Simulation summary

| Crystal | Space group | Functional | Formation energy per atom [eV atom⁻¹] |
|---|---|---|---|
| trigonal PdGdSbO<sub>6</sub> | P312, No. 149 | r²SCAN | -1.88 |